Calculated properties

Au$_{2}$SnF$_{8}$, nanosheet by HSE → E$_{vac}$ − E$_{CBM}$ 7.03 eV
TiCrC2 [P63/mmc], neutral C vacancy, 32-atom cell, from the pure elements by HSE (remark: doubtful: it includes the strain energy of another functional's geometry) → energy of formation 1.11 eV
SnCo, (10$\bar{1}$0) surface slab, around 10 angstroms thick, outermost tin swapped out for lead by GGA-PBEsol → magnetization M 0.03 Bohr magnetons per atom
PbScIO$_{6}$ [P312, No. 149] by LDA → hole conductivity effective mass (directional harmonic mean) 0.646 m_0
CoZr$_{2}$Sc [Pnma, No. 62], (110) surface plane, 7.6 Å thick by vdW-DF3-opt2 → calculated energy gap 0.00 eV
CrCsTe$_{2}$ [R$\bar{3}$m, No. 166] by MS0 (remark: doubtful: it includes the strain energy of another functional's geometry) → E$_{f}$ -0.70 eV atom⁻¹
Bi2Te3-type In2Te3 [R-3m], sheet, 3 layers by LDA (remark: doubtful) → density of states within about 0.2 eV of the Fermi energy 0.425 states/eV per atom
BaSr2Mg [C2/m], Ag substituting for Mg, 1 in 8 by r²SCAN → density of states within about 0.4 eV of the Fermi energy 1.060 states/eV per atom
Pd$_{3}$ZrGe$_{3}$Si [Pm, No. 6], neutral Ge-site vacancy (next to 4 Ge, 5 Pd and 1 Zr), 32-atom supercell, referenced to the pure elements by PET-MAD-S 1.6 (machine-learned potential) (remark: doubtful: it relaxed to a cell whose proportions differ from the given one's by over 8%) → energy of formation 0.39 eV
Mn$_{2}$YGe$_{2}$ [I4/mmm, No. 139], neutral Ge self-interstitial, calculated in a cell of 25 atoms by GGA-PBEsol → density of states within about 0.4 eV of the Fermi energy 0.609 states/eV per atom, spin polarization around the Fermi energy -13.50 %, total magnetization of the cell 17.66 μB, maximum atom-resolved spin moment 1.878 μB
ordered Mg$_{0.2}$Zn$_{0.8}$Se$_{0.8}$Te$_{0.2}$ [Imm2, No. 44] by r²SCAN → E$_{f}$ -0.90 eV atom⁻¹
FeN4 [P-1], (110) surface, 5.3 Å film by MVS → work function 4.87 eV
Mo$_{2}$SrSi$_{2}$C [P4/mmm, No. 123], neutral Si-site vacancy, 24-atom supercell, referenced to the pure elements by PET-OMat-S (machine-learned potential) → energy of formation 1.62 eV
Cu3Au-type SnNi$_{3}$ by HSE → density of states within about 0.4 eV of the Fermi energy 0.523 states/eV per atom
PtHfSi$_{2}$ [Pmn2$_{1}$, No. 31], (010) surface plane, 5.7 Å thick by LDA (remark: doubtful: it includes the strain energy of another functional's geometry) → γ$_{surf}$ 1.86 J m⁻²
HfTaN2 [P-3m1] by r²SCAN+SOC → density of states within about 0.4 eV of the Fermi energy 0.413 states/eV per atom
GdFe2B2 [I4/mmm], (100) surface, 3.6 Å film by PBEsol+SOC → work function 3.08 eV
LiO3 [Imm2], (010) surface, 7.5 Å film by HSE → density of states within about 0.2 eV of the Fermi energy 0.139 states/eV per atom
Al$_{3}$In$_{4}$P$_{4}$As$_{3}$ [P1, No. 1], neutral P antisite on the Al site (next to 4 P), 28-atom supercell, referenced to the pure elements by LDA (remark: doubtful: it includes the strain energy of another functional's geometry) → energy of formation 2.89 eV
Al$_{2}$CoRh [Fm$\bar{3}$m, No. 225], (110) surface plane, 12.3 Å thick by WC → density of states within about 0.2 eV of the Fermi energy 0.454 states/eV per atom
Y2CoZn [P4/mmm], (110) surface, 9.6 Å film by HSE → calculated energy gap 0.00 eV
Zn$_{3}$Cd$_{2}$MgTe$_{6}$ [Pm, No. 6], neutral Te-site vacancy (site 2 of 6), 24-atom supercell, referenced to the pure elements by PET-MAD-S 1.6 (machine-learned potential) → energy of formation 3.40 eV
Ni$_{2}$Co, (001) surface slab, ~12 Å thick ({111} of the parent cubic lattice) by GGA-PBEsol → a 4.237 angstrom, b-axis lattice constant 4.247 angstrom, mean NN distance 2.415 angstrom, geometric thickness (center to center of the outermost atoms) 9.950 angstrom
RhYGe [Pnma, No. 62], neutral H interstitial, 24-atom supercell, referenced to the pure elements by SOGGA11 (remark: doubtful: it includes the strain energy of another functional's geometry) → energy of formation 0.06 eV